{"compound": "GaAs", "system": "Ir substituting for Ga (Ir_{Ga}), charge 0, spin 1, about Cs symmetry, nucleus: As with 4 Ga at 2.45 to 2.46 Å, 6.19 Å from the atom with the most spin, mean of 4 alike", "method": "DD-PBE0 on HSE06 geometries", "remark": "the ground state is unsure; the isotropic part lacks core polarization", "⁷⁵As isotropic hyperfine coupling constant a_iso [MHz]": 34.5, "axial component T of the As-75 hyperfine tensor (A∥ = a_iso + 2T) [MHz]": 3.54}
{"compound": "argutite (GeO2)", "system": "As substituting for Ge (As_{Ge}), charge 0, spin 1/2, about D2h symmetry, nucleus: As with 6 O at 1.93 to 1.96 Å, part of the defect and with the most spin", "method": "HSE06 hybrid DFT", "remark": "this charge is never the stable one; the isotropic part lacks core polarization; in a test radical the isotropic part was over 25% off the all-electron value", "⁷⁵As isotropic hyperfine coupling constant a_iso [MHz]": 8240, "axial component T of the As-75 hyperfine tensor (A∥ = a_iso + 2T) [MHz]": -3.47}